Calculated properties

Sn5AsP4 in Immm by DFT-r2SCAN → interband ε_2 at 0.5 eV 3.5, interband ε_2 at 0.75 eV 1.4, interband ε_2 at 1 eV 0.99, interband ε_2 at 1.25 eV 1.1, interband ε_2 at 1.5 eV 3.6, interband ε_2 at 2 eV 43
tetragonal Sr2CuO2I2 in I4/mmm, no. 139 by r²SCAN+U+rVV10 → largest on-site spin moment (sphere-integrated) 0.58 Bohr magnetons
monoclinic Zr3PdGa3 in C2/m, no. 12 by DFT-r2SCAN → worst-axis ρ_0λ 27.9 ×10⁻¹⁶ Ω m²
monoclinic CaGeSe2 in P21/m, no. 11 by r²SCAN+rVV10 → minimum Ge–Se interatomic distance 2.64 Å, minimum Ca–Se interatomic distance 2.90 Å
triclinic C32H28Cl4CuN6O2 in P-1, no. 2 by r²SCAN+rVV10 → avg. Bader charge (N) -0.54 e, avg. Bader charge (H) 0.08 e, avg. Bader charge (Cu) 1.09 e, avg. Bader charge (C) 0.13 e, avg. Bader charge (O) -1.16 e, avg. Bader charge (Cl) -0.46 e
orthorhombic Ca2Au2In in Immm, no. 71 by DFT-r2SCAN → width of the photon-energy range with hyperbolic dispersion 0.00 eV, mean imaginary part of the interband dielectric function from 800 to 2500 nm 48
orthorhombic Mn2ZnN in Cmcm, no. 63 by DFT-r2SCAN → plasma frequency 2.81 eV, root mean square (RMS) electron velocity on the Fermi surface 3.50 ×10⁵ m/s, ρ_0 × λ 23.4 ×10⁻¹⁶ Ω m², minimum unscreened plasma frequency 2.64 eV, plasma frequency along the direction where it is highest 3.10 eV, electrical resistivity times electron mean free path (ρ·λ) for transport along the best axis 21.8 ×10⁻¹⁶ Ω m²
monoclinic Ca2FeTaO6 in P21/c, no. 14 by r²SCAN+U → Fe 3d PDOS per atom integrated over occupied states 5.6, barycentre of the filled part of the Fe 3d band referenced to the valence band edge E_v -5.53 eV, Ta 5d PDOS per atom integrated over occupied states 2.4, barycentre of the filled part of the Ta 5d band referenced to the valence band edge E_v -3.71 eV, O 2p PDOS per atom integrated over occupied states 5.1, barycentre of the filled part of the O 2p band referenced to the valence band edge E_v -2.24 eV
cubic Y4RhIn12 in Im-3m, no. 229 by DFT-r2SCAN → lightness (L*) 82, a* 0.00, CIELAB b* (+ yellow, − blue) -1, C* (CIELAB color) 1
Ba2ZnIn4Ge3 in P-4m2 by DFT-r2SCAN → minimum In–Ge interatomic distance 2.74 Å, minimum Zn–In interatomic distance 2.80 Å, minimum Ba–Zn interatomic distance 3.56 Å
monoclinic Tl2MnCr2Te6 in C2/m, no. 12 by r²SCAN+rVV10 → 6s-projected local density of states at the Fermi level per eV per thallium atom 0.090, 6p-projected local density of states at the Fermi level per eV per thallium atom 0.17, 3d-projected local density of states at the Fermi level per eV per manganese atom 0.30, 3d-projected local density of states at the Fermi level per eV per chromium atom 0.21, 5s-projected local density of states at the Fermi level per eV per tellurium atom 0.017, 5p-projected local density of states at the Fermi level per eV per tellurium atom 0.42
cubic CoNiZnAl in F-43m, no. 216 by DFT-r2SCAN → interband ε_2 at 0.5 eV 31, interband ε_2 at 0.75 eV 19, interband ε_2 at 1 eV 21, interband ε_2 at 1.25 eV 27, interband ε_2 at 1.5 eV 27, interband ε_2 at 2 eV 18